Formula & System & Method & Remark & Energy relative to 0.5 perovskite CaTiO3 + 0.5 perovskite CaZrO3 [meV per formula unit] \\
\hline
superlattice of alternating (111) layers of perovskite CaTiO$_3$ and CaZrO$_3$ & period of 2 + 2 cation planes, relaxed to zero stress & HSE06 on r²SCAN+rVV10 geometries & not checked against measurements & 78.9 \\